DFT results

hydroxylated hexagonal La2O3(0001), with 10.0 OH per nm², band of the bend of OH bonded to three La (the higher in wavenumber of 2 such; 6 modes per cell) at the reacting site after the step O-H* + MoO2Cl2 → O-MoO2Cl* + HCl, 1.2 nm² cell by r2SCAN+rVV10 (remark: not checked against measurements; one of several forms of this termination; the product may have lower forms) → infrared intensity (per cell, field normal to the surface) 7.4 km/mol